Crystal & Method & Remark & Result \\
\hline
glassy Se-Sb (21 at.% Sb, balance Se) & r2SCAN+rVV10 & a learned potential made the glass & formation energy E$_f$ -0.0344 eV per atom \\
amorphous Si66Y34 oxynitride with 39% N & r2SCAN & a learned potential made the glass & energy of formation -2.45 eV per atom \\
glassy S-Sb-Te (23 at.% Sb and 16.2 at.% Te, balance S) & r2SCAN+D3 & a learned potential made the glass & energy of formation -0.0592 eV per atom \\
glassy Si$_{33.2}$Ti$_{2.7}$Mg$_{2.3}$O$_{37.7}$N$_{24.1}$ & r2SCAN & a learned potential made the glass & energy of formation -2.086 eV per atom \\
amorphous La59Si41 oxide & r2SCAN & a learned potential made the glass & energy of formation -3.432 eV per atom \\
glassy Si-La-O (cation ratio Si:La = 84:16) & r2SCAN & a learned potential made the glass & energy of formation -3.023 eV per atom \\
amorphous Sb21Si11S38.8Te29.2 & r2SCAN+D3 & a learned potential made the glass & energy of formation -0.254 eV per atom \\
glassy Si$_{35.8}$O$_{49.4}$N$_{14.8}$ & r2SCAN & a learned potential made the glass & energy of formation -2.381 eV per atom \\
glassy Se-As-Te (24 at.% As and 19.8 at.% Te, balance Se) & r2SCAN+D3 & a learned potential made the glass & energy of formation 0.0218 eV per atom \\
glassy Al-Si-La-O (cation ratio Al:Si:La = 50:39:11) & r2SCAN & a learned potential made the glass & energy of formation -3.105 eV per atom \\
amorphous Si53Al29Y18 oxynitride with 6% N & r2SCAN & a learned potential made the glass & energy of formation -2.987 eV per atom \\
amorphous Si82Al18 oxynitride with 38% N & r2SCAN & a learned potential made the glass & energy of formation -2.139 eV per atom \\